Calculated properties

Within DFT-r2SCAN, CuHg2GaSe4 (I-42m) (remark: doubtful) is found to have a c-axis κ_lat at room temperature of 0.770 W/(m K).